Simulation summary

Crystal	Space group	Theory	Result
Au2BiPd9	P4/mmm	r2SCAN	Au-site V_zz 0.87 ×10²¹ V/m²; quadrupole asymmetry parameter for gold 0.00; absolute value of the nuclear quadrupole coupling constant of gold 11.5 MHz; position of the highest-frequency peak in the gold NQR spectrum 5.75 MHz
Ir3K4RhSe8	R-3m	r2SCAN	Ir-site V_zz 8.67 ×10²¹ V/m²; quadrupole asymmetry parameter for iridium 0.19; absolute value of the nuclear quadrupole coupling constant of iridium 171 MHz; position of the highest-frequency peak in the iridium NQR spectrum 86.1 MHz
YAu2Ge	Cmcm	r2SCAN	Au-site V_zz 10.5 ×10²¹ V/m²; quadrupole asymmetry parameter for gold 0.92; absolute value of the nuclear quadrupole coupling constant of gold 139 MHz; position of the highest-frequency peak in the gold NQR spectrum 78.8 MHz
AuIrS3Sn	Cmcm	r2SCAN	Au-site V_zz 32.6 ×10²¹ V/m²; quadrupole asymmetry parameter for gold 0.58; absolute value of the nuclear quadrupole coupling constant of gold 431 MHz; position of the highest-frequency peak in the gold NQR spectrum 228 MHz
BaHgGeS4	Ama2	r²SCAN+rVV10	Hg-site V_zz -28.9 ×10²¹ V/m²; quadrupole asymmetry parameter for mercury 0.49
gruzdevite (Cu6Hg3S12Sb4)	-	r2SCAN	Hg-site V_zz 9.07 ×10²¹ V/m²; quadrupole asymmetry parameter for mercury 0.52; absolute value of the nuclear quadrupole coupling constant of mercury 84.9 MHz; position of the highest-frequency peak in the mercury NQR spectrum 44.3 MHz
PtRh2Sr6	P-31m	r2SCAN	Pt-site V_zz -0.33 ×10²¹ V/m²; quadrupole asymmetry parameter for platinum 0.00
Fe5IrPt4	Pmmm	r2SCAN	Ir-site V_zz -6.92 ×10²¹ V/m²; quadrupole asymmetry parameter for iridium 0.68; absolute value of the nuclear quadrupole coupling constant of iridium 137 MHz; position of the highest-frequency peak in the iridium NQR spectrum 73.3 MHz
Au2Sr3Zn4	C2/m	r2SCAN	Au-site V_zz 26.9 ×10²¹ V/m²; quadrupole asymmetry parameter for gold 0.17; absolute value of the nuclear quadrupole coupling constant of gold 356 MHz; position of the highest-frequency peak in the gold NQR spectrum 179 MHz
HgMgSe4Zn2	I-42m	r²SCAN+rVV10	Hg-site V_zz -4.49 ×10²¹ V/m²; quadrupole asymmetry parameter for mercury 0.00
Br6CsHgPa	P-31c	r²SCAN+rVV10	Hg-site V_zz 3.02 ×10²¹ V/m²; quadrupole asymmetry parameter for mercury 0.00
Ca3Pt2In3	P-62m	r2SCAN	Pt-site V_zz 26.3 ×10²¹ V/m²; quadrupole asymmetry parameter for platinum 0.00
Mg2PtZn6	C2/m	r2SCAN	Pt-site V_zz -17.9 ×10²¹ V/m²; quadrupole asymmetry parameter for platinum 0.66
Ir2La3Zn4	C2/m	r2SCAN	Ir-site V_zz 27.8 ×10²¹ V/m²; quadrupole asymmetry parameter for iridium 0.97; absolute value of the nuclear quadrupole coupling constant of iridium 548 MHz; position of the highest-frequency peak in the iridium NQR spectrum 314 MHz
IrPt2Zn5	I4/mmm	r2SCAN	Ir-site V_zz -10.4 ×10²¹ V/m²; quadrupole asymmetry parameter for iridium 0.00; absolute value of the nuclear quadrupole coupling constant of iridium 205 MHz; position of the highest-frequency peak in the iridium NQR spectrum 102 MHz; Pt-site V_zz -7.21 ×10²¹ V/m²; quadrupole asymmetry parameter for platinum 0.00
C13H16AuCl3N2	P-1	r²SCAN+rVV10	Au-site V_zz -61.9 ×10²¹ V/m²; quadrupole asymmetry parameter for gold 0.03; absolute value of the nuclear quadrupole coupling constant of gold 819 MHz; position of the highest-frequency peak in the gold NQR spectrum 410 MHz
MnOs3Zr2	R-3m	r2SCAN	Os-site V_zz -22.8 ×10²¹ V/m²; quadrupole asymmetry parameter for osmium 0.53; absolute value of the nuclear quadrupole coupling constant of osmium 474 MHz; position of the highest-frequency peak in the osmium NQR spectrum 248 MHz
FePd3Pt2	Cmmm	r2SCAN	Pt-site V_zz 2.07 ×10²¹ V/m²; quadrupole asymmetry parameter for platinum 0.76
Fe2IrPt	I4/mmm	r2SCAN	Ir-site V_zz 5.58 ×10²¹ V/m²; quadrupole asymmetry parameter for iridium 0.00; absolute value of the nuclear quadrupole coupling constant of iridium 110 MHz; position of the highest-frequency peak in the iridium NQR spectrum 55.1 MHz
Cs2Hg2P2Se6	C2/m	r²SCAN+rVV10	Hg-site V_zz 46.8 ×10²¹ V/m²; quadrupole asymmetry parameter for mercury 0.05
F12Hg4K3	Im-3	r2SCAN	Hg-site V_zz 8.49 ×10²¹ V/m²; quadrupole asymmetry parameter for mercury 0.00
Cl6HgIn2Na2	C2/m	r²SCAN+rVV10	Hg-site V_zz -4.35 ×10²¹ V/m²; quadrupole asymmetry parameter for mercury 0.86
IrSr2	C2/m	r2SCAN	Ir-site V_zz 4.73 ×10²¹ V/m²; quadrupole asymmetry parameter for iridium 0.95; absolute value of the nuclear quadrupole coupling constant of iridium 93.4 MHz; position of the highest-frequency peak in the iridium NQR spectrum 53.3 MHz
AgAuI6	P-1	r²SCAN+rVV10	Au-site V_zz 8.14 ×10²¹ V/m²; quadrupole asymmetry parameter for gold 0.42; absolute value of the nuclear quadrupole coupling constant of gold 108 MHz; position of the highest-frequency peak in the gold NQR spectrum 55.4 MHz